First-principles data

With r2SCAN meta-GGA, we obtain for CaAlF$_{5}$ [Immm] a formation energy of -4.04 eV per atom.
Calculations on SnTa$_{2}$S$_{2}$Se$_{4}$ [P3m1] with optB88-vdW (remark: doubtful: it includes the strain energy of another functional's geometry) yield a formation energy of -0.64 eV per atom.
With RPA@r²SCAN, we obtain for RuPtP [F$\bar{4}$3m] a formation energy of -0.41 eV per atom.
Calculations on Rb$_{2}$Ge$_{3}$Te$_{5}$ [C2/m] with DFT (PBEsol) yield a formation energy of -0.38 eV per atom.
With r2SCAN meta-GGA, we obtain for RbKSnCl6 [I-4] a formation energy of -1.74 eV per atom.
Calculations on CsK$_{2}$TlCl$_{4}$ [P2/m] with DFT-LDA yield a formation energy of -1.85 eV per atom.
Calculations on RbMgCrBr6 [P312] with DFT (PBEsol) yield a formation energy of -1.37 eV per atom.
Calculations on Zn2SnMg2Se5 [I4mm] with r2SCAN meta-GGA yield a formation energy of -0.82 eV per atom.
Calculations on Hf4NiPd7Zn4 [P-43m] with r2SCAN meta-GGA yield a formation energy of -0.63 eV per atom.
Calculations on HfFe$_{2}$In [P4/mmm] with DFT-LDA yield a formation energy of -0.13 eV per atom.
Calculations on V$_{2}$CrMn$_{3}$ [R$\bar{3}$m] with TM (remark: doubtful: it includes the strain energy of another functional's geometry) yield a formation energy of -0.03 eV per atom.
With HSE06 hybrid DFT, we obtain for Cd$_{3}$Zn$_{2}$Se$_{3}$Te$_{2}$ [R3m] (remark: doubtful: it includes the strain energy of another functional's geometry) a formation energy of -0.44 eV per atom.
Calculations on Y2ZrO2 [I4/mmm] with r2SCAN meta-GGA yield a formation energy of -2.15 eV per atom.
With PET-MAD-S 1.6 (machine-learned potential), we obtain for Nb$_{2}$Pb [I4/mmm] a formation energy of 0.15 eV per atom.
Calculations on Ti$_{2}$CrCN$_{2}$ [Fmm2] with r2SCAN meta-GGA yield a formation energy of -1.29 eV per atom.
Calculations on GaBNSb [P3m1] with PET-OMAD-S (machine-learned potential) (remark: doubtful: it includes the strain energy of another functional's geometry) yield a formation energy of 0.12 eV per atom.
With DFT (PBEsol), we obtain for IrPtNi$_{2}$Al$_{4}$ [I4mm] a formation energy of -0.79 eV per atom.
With SevenNet-0 (machine-learned potential), we obtain for Co$_{4}$Si$_{5}$ [I4/mmm] a formation energy of -0.23 eV per atom.
Calculations on ordered PbGe$_{0.5}$Si$_{0.5}$ [R3m] with r2SCAN meta-GGA yield a formation energy of 0.32 eV per atom.
Calculations on AlB3N4 [Amm2] with DFT (PBEsol) yield a formation energy of -1.03 eV per atom.
With HSE06 hybrid DFT, we obtain for Hg2SnS2Te [I4/mmm] (remark: doubtful: it includes the strain energy of another functional's geometry) a formation energy of -0.05 eV per atom.
Calculations on LaAlBi$_{2}$ [P6/mmm] with DFT (PBEsol) yield a formation energy of -0.54 eV per atom.
With SevenNet-0 (machine-learned potential), we obtain for MgBi$_{2}$N [P6$_{3}$/mmc] a formation energy of 0.60 eV per atom.
Calculations on Zr$_{3}$AlSe [Cmcm] with HSE06 hybrid DFT yield a formation energy of -0.79 eV per atom.
Calculations on HfMnIrGe [F$\bar{4}$3m] with MACE-MPA-0+D3(BJ) (machine-learned potential) yield a formation energy of -0.44 eV per atom.
Calculations on Nb2ReS6 [Cm] with vdW-DF-C09 yield a formation energy of -1.34 eV per atom.
Calculations on Ta$_{3}$Co [Cmcm] with HSE06 hybrid DFT (remark: doubtful: a missing or small moment may come from starting with too little spin, or none) yield a formation energy of 0.21 eV per atom.
With OFR2, we obtain for YCo$_{2}$NiGa$_{4}$ [R$\bar{3}$m] (remark: doubtful: it includes the strain energy of another functional's geometry) a formation energy of -0.41 eV per atom.
With DFT (PBEsol), we obtain for NbNiPd [Pmmn] a formation energy of -0.33 eV per atom.
Calculations on Zr4RhCo3 [P4/mmm] with WC (remark: doubtful: it includes the strain energy of another functional's geometry) yield a formation energy of -0.43 eV per atom.
Calculations on CoIrSi [P63/mmc] with optB88-vdW (remark: doubtful: it includes the strain energy of another functional's geometry) yield a formation energy of -0.32 eV per atom.
Calculations on BiInSb$_{2}$Te$_{6}$ [C2] (C2 ordering, 58% unlike pairs) with PET-OMAD-S (machine-learned potential) yield a formation energy of -0.11 eV per atom.